With LAK on r2SCAN geometries, we obtain for a Zn atom (bonded to 4 O; 3.70 Å from the defect) at an O vacancy holding two H (charge +2; as one H on metal and a hydroxyl; the missing O was bonded to 2 Ga and 1 Zn; nearest metals Ga at 1.7 Å, Ga at 2.1 Å, Zn at 2.2 Å, Zn at 3.3 Å and Zn at 3.5 Å) in amorphous Ga-Zn oxide (Ga:Zn = 1:1) (remark: such values missed their lab check; a learned potential made the glass) a ⁶⁷Zn quadrupolar coupling constant C_Q of 24.2 MHz. With ωB97M-V//r2SCAN+rVV10, we obtain for SiMe3(NEt2) adsorbed on hydroxylated monoclinic ZrO2(-111), with 4.5 bridging OH per nm² (coverage 0.75 per nm², intact) (remark: not checked against measurements) an adsorption energy (negative if bound) of -0.95 eV. With r2SCAN+rVV10, we obtain for a SrRuO3/t-BaTiO3 (P4mm)/SrRuO3 (001) junction with SrO-terminated electrodes at zero bias (short circuit) (25 cation planes thick, ending in TiO2, cubic perovskite SrRuO3 strained to fit the film, abrupt single-domain model, planes counted from the interface that the polarization points away from) (remark: not checked against measurements) a LDOS at EF (cation plane 7) of 2.3e-06 per eV per cation, a LDOS at EF (cation plane 8) of 4.5e-08 per eV per cation, a LDOS at EF (cation plane 9) of 1.2e-07 per eV per cation, a LDOS at EF (cation plane 10) of 2.8e-09 per eV per cation, a LDOS at EF (cation plane 11) of 1.9e-08 per eV per cation and a LDOS at EF (cation plane 12) of 8e-10 per eV per cation. With LAK on r2SCAN geometries, we obtain for a Zn atom (bonded to 5 O; 2.62 Å from the defect) at an O vacancy holding one H (charge -1; as H on metal; the missing O was bonded to 1 In, 1 Ga and 1 Zn; nearest metals In at 2.2 Å, In at 2.6 Å, Ga at 3.3 Å, Zn at 3.6 Å and Ga at 3.8 Å) in In-Ga-Zn oxide (amorphous, 2:1:1 metal atomic ratio) (remark: such values missed their lab check; a learned potential made the glass; it may ionize in a larger cell; metals trap two of the electrons, and in HSE06 such forms are almost never as stable as charge +1; includes a lasting rearrangement of the glass) a ⁶⁷Zn quadrupolar coupling constant C_Q of 22.7 MHz. With HSE06 hybrid DFT, we obtain for a missing O atom in rutile (titanium dioxide) (charge 0, spin 1, about C1 symmetry, nucleus: O with 3 Ti at 1.88 to 2.03 Å, 2.03 Å from the atom with the most spin) (remark: the sign means little, as η is near 1) an electric quadrupole interaction constant eQV_zz/h of O-17 of -1.25 MHz and a η of 0.97. With HSE06 on r2SCAN geometries, we obtain for an In atom (bonded to 5 O at 2.10 to 2.27 Å) in amorphous InGaZnO4 quenched at 3 K/ps (defect-free, quenched sample 5) (remark: such values missed their lab check, which had only other elements; a learned potential made the glass; the sign means little, as η is near 1) a C_Q(¹¹⁵In) of 136 MHz. Calculations on MoCp adsorbed on Si-terminated hexagonal MoSi2(10-11) with RPBE//rev-vdW-DF2 (remark: the same calculation in rev-vdW-DF2 missed its lab check) yield a formation energy E_f with respect to solid molybdenum and gaseous CH4 and H2 of 5.43 eV. With LAK on r2SCAN geometries, we obtain for an In atom (neighbours O at 2.06, 2.08, 2.11 and 2.22 Å; H at 2.09 Å; nearest metal Zn at 3.06 Å; 2.09 Å from the defect) at interstitial H (charge 0; as H on metal; nearest metals Zn at 1.8 Å, Zn at 1.8 Å, In at 2.1 Å, Zn at 2.9 Å and In at 3.5 Å) in In-Ga-Zn oxide (amorphous, 5:1:6 metal atomic ratio) (remark: a learned potential made the glass; the structure isn't a minimum in HSE06; this form is never the stable one in HSE06) a l = 0 component of the spin population in the atom's PAW augmentation sphere of -0.004 electrons, a p component of the local spin magnetization in the PAW sphere of -0.002 electrons and a d contribution to the atomic spin moment inside the PAW sphere of 0.009 electrons. Calculations on V_O near the a-Al2O3/a-InGaZn4O7 interface (0.7 Å into the amorphous Al2O3 from interface 1) with HSE06 hybrid DFT (remark: one site in one model; one charge is only metastable; includes a wider rearrangement of the stack; a lower structure may be missing; this method missed its lab check) yield a trap energy ET − EV for the +2/+1 transition, with respect to the a-InGaZn4O7 valence band of 3.93 eV and a trap energy ET − EV for the +2/0 transition, with respect to the a-InGaZn4O7 valence band of 3.21 eV. Calculations on polar orthorhombic (Pca21) ZrO2 with Sr on 3.12% of the cation sites and compensating vacancies on 1.56% of the O sites ((111) film at -3% biaxial strain, one quasi-random Zr31SrO63 cell) with r2SCAN meta-GGA (remark: not checked against measurements) yield a mean static k value at fixed strain of 25.3, a through-thickness static dielectric constant at fixed strain of 27.7, an average ion-clamped dielectric constant ε∞ of 4.99, a static dielectric constant along the long a axis at fixed strain of 20.7, an εb at fixed strain (static) of 24.9 and a κ along the polar axis c (static, fixed strain) of 30.4. With rev-vdW-DF2//r2SCAN+rVV10, we obtain for the etch step (*O)Si(CH3)3 + H2O(g) → (*O)Si(CH3)2(OH) + CH4(g) (H2O replacing CH3) on silylated alpha-cristobalite SiO2 (101) surface, 2.4 O-SiMe3 and 2.4 OH per square nanometer (1.63 nm² cell) (remark: not checked against measurements; includes a rearrangement after desorption) a ΔE_des of the gaseous product of -0.13 eV. Calculations on H2 adsorbed on amorphous Al2O3 with 7.2 OH per nm², carrying the product of O-H* + Mo(NtBu)2(NMe2)2 → O-Mo(NtBu)2(NMe2)* + HNMe2 (2.22 nm² cell) with transition-state theory on ωB97M-V//r2SCAN+rVV10 (remark: not checked against measurements; one patch of a glass that a learned potential made; the precursor's own reaction is doubtful; the slab has a lower form) yield a base-10 logarithm of the rate constant for desorption of the intact molecule in s⁻¹ at 250 °C of 13.0, a base-10 logarithm of the rate constant for desorption of the intact molecule in s⁻¹ at 350 °C of 13.0 and a base-10 logarithm of the rate constant for desorption of the intact molecule in s⁻¹ at 450 °C of 13.0. With r2SCAN meta-GGA, we obtain for an O atom (bonded to 1 In and 3 Zn; 3.89 Å from the defect) at an O vacancy holding one H (charge +1; as H on metal; the missing O was bonded to 2 In and 1 Ga; nearest metals Ga at 1.8 Å, In at 2.2 Å, In at 2.4 Å, Ga at 3.4 Å and Zn at 3.5 Å) in In-Ga-Zn oxide (amorphous, 3:1:2 metal atomic ratio) (remark: not checked against measurements; a learned potential made the glass; without the cell's charged background, about 0.2 eV higher per unit of positive charge; with the core hole its sign may differ) an initial-state chemical shift of the O 1s binding energy from its mean in the defect-free film of 0.36 eV and an O 1s BE shift (initial state only, same atom, defective minus pristine) of 0.21 eV. With a collision-limit estimate on ωB97M-V//PBE0-D3(BJ), we obtain for the gas-phase reaction Cu(OtBu) → Cu + OtBu (remark: not checked against measurements) an upper-limit estimate of log10(k∞ / s⁻¹) at T = 200 °C of -12.1, an upper-limit estimate of log10(k∞ / s⁻¹) at T = 300 °C of -7.1 and an upper-limit estimate of log10(k∞ / s⁻¹) at T = 400 °C of -3.6. Calculations on the reaction MoCp2H2 → MoH(C5H5)2* + H* (MoCp2H2 = bis(cyclopentadienyl)dihydridomolybdenum) at a full inhibitor layer of bis(dimethylamino)dimethylsilane (bound by SiMe2(NMe2)2 → SiC6H17N2* + ½ H2; 2.0 per nm²), less one molecule per cell, on bare Mo(110) (1.54 nm² cell, gas at 10 Pa) with transition-state theory on r2SCAN+rVV10 (remark: not checked against measurements; with estimated vibrations) yield a log10 of the net turnover frequency in s⁻¹ at 150 °C, neglecting competing reactions of 4.2, a log10 of the net turnover frequency in s⁻¹ at 250 °C, neglecting competing reactions of 4.2 and a log10 of the net turnover frequency in s⁻¹ at 350 °C, neglecting competing reactions of 4.1. With PBE0-D3(BJ)//ωB97X-D3(BJ), we obtain for the gas-phase dissociative ionization e⁻ + Hf(NEt2) → Hf + NEt2⁺ (rearranged) + 2 e⁻ (remark: not checked against measurements; an atom's spin-orbit lowering may be too small) a thermochemical reaction threshold ΔE(0 K) of 9.01 eV. Calculations on an O atom (bonded to 3 In and 1 Zn; 3.33 Å from the defect) at an O vacancy holding one H (charge -1; as H on metal; the missing O was bonded to 2 In and 1 Ga; nearest metals In at 1.7 Å, In at 1.8 Å, In at 2.1 Å, In at 3.0 Å and In at 3.6 Å) in In-Ga-Zn oxide (amorphous, 4:1:1 metal atomic ratio) with HSE06 on r2SCAN geometries (remark: such values missed their lab check; a learned potential made the glass; it may ionize in a larger cell; metals trap two of the electrons, and in HSE06 such forms are almost never as stable as charge +1) yield a ¹⁷O quadrupole coupling constant (C_Q) of 3.39 MHz. With DFT (PBEsol), we obtain for ferroelectric Pca21-phase Hf0.5Zr0.5O2 with uncompensated V_O (3.12% of O sites) (stress-free, one quasi-random Hf16Zr16O62 cell, single domain, axis 1 the long one and 3 along the polarization as counted from fluorite) (remark: not checked against measurements) a C44 of 86 GPa, a C55 of 89 GPa and a C66 of 128 GPa. Calculations on Al3Li [Pm-3m] (0.2 at.% excess Li) with r2SCAN + transition-state theory with r2SCAN vibrations (remark: this method missed its lab check on diffusion in compounds; a lower path may exist) yield an activation energy for net-transport (not tracer) diffusion of Al at 300 °C of 1.65 eV, a log₁₀ of the Al diffusivity for net mass transport (not the tracer diffusivity) in cm²/s at 100 °C of -23.6, a log₁₀ of the Al diffusivity for net mass transport (not the tracer diffusivity) in cm²/s at 300 °C of -16.0, a log₁₀ of the Al diffusivity for net mass transport (not the tracer diffusivity) in cm²/s at 400 °C of -13.8, an Arrhenius prefactor of the net-transport (non-tracer) diffusivity of Al of 0.03 cm²/s and a ΔV* for Al diffusion (net transport, not tracer) of 0.94 atomic volumes. Calculations on the gas-phase reaction MoOCl3 + SiH4 → Mo(O)HCl2 + SiH3Cl with PBE0-D3(BJ) yield a magnitude of the imaginary vibrational frequency at the first-order saddle point of 284 cm^-1, a Si···H separation in the TS structure for the bond undergoing scission of 1.723 Å, a Mo···Cl separation in the TS structure for the bond undergoing scission of 2.420 Å, a TS Mo-H bond distance (bond being made) of 1.787 Å and a TS Cl-Si bond distance (bond being made) of 2.376 Å. With r2SCAN+rVV10, we obtain for anion-substituted WZ Al0.67Sc0.33N ([P] = 8.33% of anions) (stress-free, one quasi-random Al32Sc16P4N44 cell) a mean Bader net atomic charge on aluminum of 2.48 e, a mean Bader net atomic charge on scandium of 1.87 e, a mean Bader net atomic charge on nitrogen of -2.30 e and a mean Bader net atomic charge on phosphorus of -2.06 e. Calculations on a Ga atom (bonded to 4 O at 1.81 to 1.92 Å) (the higher in coupling of 2 such) in In-Ga-Zn oxide (amorphous, 1:3:2 metal atomic ratio) (defect-free, quenched sample 5) with r2SCAN meta-GGA (remark: such values missed their lab check; a learned potential made the glass) yield a ⁷¹Ga QCC (C_Q) of 19.6 MHz and a quadrupole asymmetry parameter η of 0.71. Calculations on a surface N atom (bonded to H and Si, and to Ta of the adsorbate; donating an H bond to N; 0.1 Å above the adsorbate-free surface's top heavy atom) beside the adsorbed product of the step N-H* + Ta(NMe2)5 → N-Ta(NMe2)4* + HNMe2 on β-Si3N4 (0001) facet functionalized with NH2 at 6.0/nm² and NH at 6.0/nm² (coverage 0.67 per nm²) with r2SCAN on r2SCAN+rVV10 geometries (remark: the product may have lower forms) yield a Q_Bader of N (ground state) of -1.75 e and a final-state Bader charge of N, including the core-hole charge of -1.46 e. Calculations on the protonolysis reaction WOF4(g) + CH3OH(g) → WO(CH3O)F3(g) + HF(g) with PBE0-D3(BJ)//ωB97X-D3(BJ) (remark: the same calculation in ωB97M-V missed its lab check on activation energies; the saddle lies below the separated products) yield an activation enthalpy at 298 K relative to the separated reactants on the singlet surface of -3.9 kJ mol⁻¹. With RPBE on rescaled rev-vdW-DF2 geometries, we obtain for substitutional Ga at the Mo site 4.1 Å below the Si-terminated Mo3Si(110) surface (remark: the same calculation in rev-vdW-DF2 missed its lab check on pure metals) a substitution energy E_sub with GaH3 gas minus 3/2 H2 as the Ga reservoir and solid Mo as the Mo reservoir of 0.33 eV. Calculations on Ga2O3 [C2/m] (β-gallia-type structure, axes b < c < a, β = 104°) with r2SCAN meta-GGA yield a Bader charge of O (on the site beside 4 Ga) of -1.31 e, a Bader charge of Ga (on the site beside 6 O) of 2.00 e, a Bader charge of O (on the site beside 3 Ga) of -1.30 e and a Bader charge of Ga (on the site beside 4 O) of 1.91 e. Calculations on the reaction AsH3(g) → AsH2* + H* (dissociative adsorption) at the two atoms of one dimer (bare Ge and bare Ge) on clean Ge-terminated Si(001)-(2×1) (2.36 nm² cell) with r2SCAN+rVV10 yield an As-Ge bond length of the newly formed bond in the product of 2.45 Å and a H-Ge bond length of the newly formed bond in the product of 1.54 Å. With dielectric-dependent r2SCAN hybrid on r2SCAN geometries, we obtain for the 30° Shockley partial in InP (indium phosphide) [F-43m] (Burgers vector 1/6⟨112⟩, line along ⟨110⟩, glide plane (111), core structure: glide set, with its core atoms paired along the line, dipole array with cores 20 Å apart) (remark: the same calculation in HSE06 missed its lab check) a highest occupied level relative to the bulk VBM, over both cores (bulk band gap 1.5 eV) of 0.52 eV and a lowest unoccupied state above the bulk valence band maximum, over both dislocation cores, for a bulk band gap of 1.5 eV of 1.46 eV. Calculations on an O atom (bonded to 3 In at 2.10 to 2.15 Å) in amorphous In-Zn oxide (In:Zn = 2:1) (defect-free, quenched sample 1) with r2SCAN meta-GGA (remark: such values missed their lab check; a learned potential made the glass) yield a ¹⁷O quadrupole coupling constant (C_Q) of 5.03 MHz and a quadrupole asymmetry parameter η of 0.68. With HSE06 hybrid DFT, we obtain for a Fe atom occupying a Hf lattice site in baddeleyite-type hafnium oxide (net spin 6 μB at charge +2 and 5 μB at charge +1) (remark: the same atoms are lower as another defect; the spin is unsure; the host also self-traps holes; such barriers missed their lab check, and real ones can be far lower) a classical barrier to hole trapping by the defect in charge state +1, from configuration-coordinate curves of 0.15 eV. With HSE06 hybrid DFT, we obtain for C substituting for Si close to the interface of SiO2 with the polar 4H-SiC surfaces (0.8 Å into the 4H-SiC from interface 1, the Si face, (0001), of 4H-SiC against SiO2) (remark: one site in one model; shallow levels aren't counted; includes a wider rearrangement of the stack) a thermodynamically stable charge state with EF at the 4H-SiC valence band maximum of 2 e and a stable charge q for a Fermi energy at the 4H-SiC conduction-band edge of -2 e. Calculations on [Ga(C4H4O5)(H2O)3]⁺ dissolved in water (octahedral, singlet, ligand bound by 1 alcohol OH and 2 carboxyl O, protonated at coordinated alcohol O; ligand, in any protonation state: L-malate) with ωB97M-V/SMD//B3LYP-D4 with no outer waters yield a Ga charge in Knizia's intrinsic atomic orbital scheme of 1.36 e, an intrinsic atomic orbital charge on the L-malate ligand of -1.10 e, an average IAO charge per water ligand of 0.25 e and an IAO charge on the most positive H of 0.456 e.